First-principles data

the gas-phase dissociation GeHI⁺ → GeI⁺ + H
functional: ωB97M-V//ωB97X-D3(BJ)
remark: not checked against measurements
energy change on dissociation at 0 K: 1.00 eV

F loss from NiF3⁺ to give NiF2⁺ in the gas phase
functional: ωB97M-V//ωB97X-D3(BJ)
remark: not checked against measurements; a ground state's spin is unsure
energy change on dissociation at 0 K: 0.48 eV

Br loss from SF3Br⁺ to give SF3⁺ in the gas phase
functional: ωB97M-V//ωB97X-D3(BJ)
remark: not checked against measurements
energy change on dissociation at 0 K: 0.39 eV

F loss from RuF(CO)2⁺ to give Ru(CO)2⁺ in the gas phase
functional: ωB97M-V//ωB97X-D3(BJ)
remark: not checked against measurements; a ground state's spin is unsure
energy change on dissociation at 0 K: 3.10 eV

gas-phase dissociation CF2ClCF2Cl⁺ (much stretched) → CF2ClCFCl + F⁺, parent molecule: 1,2-dichlorotetrafluoroethane
functional: ωB97M-V//ωB97X-D3(BJ)
remark: not checked against measurements; DFT may falsely share the charge between the ion's pieces
energy change on dissociation at 0 K: 10.95 eV

the gas-phase dissociation InMe2(NMe3)⁺ → InMe2 + NMe3⁺
functional: ωB97M-V//ωB97X-D3(BJ)
remark: not checked against measurements
energy change on dissociation at 0 K: 3.50 eV

the gas-phase dissociation Cu(O2CH)2⁻ (rearranged) → Cu(O2CH) + O2CH⁻
functional: ωB97M-V//ωB97X-D3(BJ)
remark: not checked against measurements; the double hybrid and the other functionals disagree
energy change on dissociation at 0 K: 2.90 eV

gas-phase dissociation InMe3(NCMe)⁺ → InMe3⁺ + MeCN, NCMe: acetonitrile
functional: ωB97M-V//ωB97X-D3(BJ)
remark: not checked against measurements
energy change on dissociation at 0 K: 1.30 eV

the gas-phase dissociation Mn(O2CH)⁻ → Mn + O2CH⁻
functional: ωB97M-V//ωB97X-D3(BJ)
remark: not checked against measurements
energy change on dissociation at 0 K: 1.15 eV

Mn⁺ + F dissociation channel of isolated MnF⁺
functional: ωB97M-V//ωB97X-D3(BJ)
remark: not checked against measurements
energy change on dissociation at 0 K: 4.04 eV

gas-phase dissociation SnMe3(Me-amd)⁻ (rearranged) → SnMe2(Me-amd) + CH3⁻, Me-amd: N,N'-dimethylacetamidinato
functional: ωB97M-V//ωB97X-D3(BJ)
remark: not checked against measurements; the ion is at best metastable
energy change on dissociation at 0 K: 2.44 eV

gas-phase dissociation AlMe(NCO)⁺ → AlMe⁺ + NCO
functional: ωB97M-V//ωB97X-D3(BJ)
remark: not checked against measurements
energy change on dissociation at 0 K: 4.67 eV